1. stishovite (silicon(IV) oxide), (100) surface plane, 6.4 Å slab: PBE0@PBE E_vac − E_VBM 10.49 eV [experiment: SiO2 (amorphous): ionisation energy = 9.4 eV]